Simulation summary

Calculations on a neutral Ta-on-Sb antisite in TaRuSb (space group F-43m) (24-atom cell, from the pure elements) with GGA-PBEsol yield a defect formation energy of 2.26 eV.

With r²SCAN, we obtain for neutral Ba_i in orthorhombic BaPbHf2O6 (space group Pmm2, no. 25) (30-atom cell, from the pure elements) (remark: doubtful: it includes the strain energy of another functional's geometry) a defect formation energy of 1.61 eV.